At the HISS level, the point defect V(Ca)⁰ (next to 3 Ca, 1 La and 12 Ni) in Ca3LaNi8 (R3m) (periodic cell with 36 atoms) shows an average DOS within approximately ±0.4 eV of the Fermi level of 0.348 states/eV per atom.